crystal  system  theory  remark  H(298 K) − ΣH(free reactants, 298 K) [kJ/mol]
precursor complex for the gas-phase RhH(CO)$_4$ + SiH$_2$ → Rh(SiH$_3$)(CO)$_4$ insertion  singlet state  ωB97M-V//ωB97X-D3(BJ)  not checked against measurements  -54.9
intermediate of the gas-phase ligand exchange RhCp(CO)2 + AlH3 → RhH(CO)2 + AlH2Cp  singlet spin state, has both the bonds the reaction breaks and those it forms, lies off the path  PBE0-D3(BJ)//ωB97X-D3(BJ)  not checked against measurements  -63.3
the reactant complex of the gas-phase reaction MoO2Br2 + Si(OH)(OSiH3)3 → MoO(OSi(OSiH3)3)(OH)Br2  singlet; second reactant: a molecular model of a lone silanol; surface modeled: silica  PW6B95-D3(BJ)//ωB97X-D3(BJ)  not checked against measurements  -45.0
the reactant complex of the gas-phase ligand exchange RhCl(CO)2 + SiH2I2 → RhI(CO)2 + SiH2ClI  singlet  PBE0-D3(BJ)//ωB97X-D3(BJ)  not checked against measurements  -92.7
the reactant complex of the gas-phase addition RuOF4 + CH3OH → Ru(CH3O)(OH)F4  singlet  ωB97M-V//ωB97X-D3(BJ)  not checked against measurements  -44.9
PtCl2(CO)2·HN(CH3)2 adduct preceding gas-phase protolysis to Pt(N(CH3)2)Cl(CO)2 and HCl  spin multiplicity 1  ωB97M-V//ωB97X-D3(BJ)  not checked against measurements  -29.4
intermediate of the gas-phase oxidative addition Ru(dmbd)(CO)2 + H2 → RuH2(dmbd)(CO)2  singlet, with both the old and the new bonds; dmbd: 2,3-dimethylbutadiene  PW6B95-D3(BJ)//ωB97X-D3(BJ)  not checked against measurements  -62.8
IrCl3···Si2H6 precursor complex on the gas-phase silylation pathway to Ir(SiH3)Cl2 + SiH3Cl  triplet spin state  PW6B95-D3(BJ)//ωB97X-D3(BJ)  not checked against measurements; strong spin-orbit coupling is left out  -128.6
prereaction adduct in the vapor-phase silylation Ni(CH$_2$CHCH$_2$)$_2$ + Si$_2$H$_6$ → Ni(CH$_2$CHCH$_2$)(SiH$_3$) + SiH$_3$CH$_2$CHCH$_2$  singlet state  PW6B95-D3(BJ)//ωB97X-D3(BJ)  not checked against measurements  -2.5
intermediate in the gas-phase formation of IrHF$_5$ and SiF(CH$_3$)$_3$ from IrF$_6$ and SiH(CH$_3$)$_3$ via ligand exchange  quartet, whose only reacting bonds are the old Ir-F and the new Si-F  PW6B95-D3(BJ)//ωB97X-D3(BJ)  not checked against measurements; strong spin-orbit coupling is left out  -88.7
product complex of the gas-phase ligand exchange Ir(acac)(cod) + SiH2Cl2 → Ir(cod)Cl + SiH2ClOC(CH3)(CHC(CH3)(O))  singlet; acac: acetylacetonate, cod: 1,5-cyclooctadiene  PBE0-D3(BJ)//ωB97X-D3(BJ)  not checked against measurements  -42.3
product complex of the gas-phase ligand exchange Ir(acac)(cod) + Si2H6 → IrH(cod) + CH3C(O)CHC(CH3)OSiH2SiH3  singlet; acac: acetylacetonate, cod: 1,5-cyclooctadiene  PBE0-D3(BJ)//ωB97X-D3(BJ)  not checked against measurements  -94.6